Simulation summary

When Mn2(PO4)Cl in Pna21 is calculated with r2SCAN+U, the 1D u_rms(Mn) at 0 K is 0.047 Å, the 1D u_rms(P) at 0 K is 0.042 Å, the 1D u_rms(O) at 0 K is 0.061 Å and the 1D u_rms(Cl) at 0 K is 0.061 Å.
When YZn12 in I4/mmm is calculated with r²SCAN, the 1D u_rms(Y) at 0 K is 0.038 Å and the 1D u_rms(Zn) at 0 K is 0.048 Å.
When CsCl-type LaIn in Pm-3m is calculated with r²SCAN, the 1D u_rms(La) at 0 K is 0.043 Å and the 1D u_rms(In) at 0 K is 0.047 Å.
We ran r²SCAN on potassium hexafluorotechnetate(IV) in P-3m1 and found that its 1D u_rms(K) at 0 K is 0.064 Å, its 1D u_rms(Tc) at 0 K is 0.039 Å and its 1D u_rms(F) at 0 K is 0.072 Å.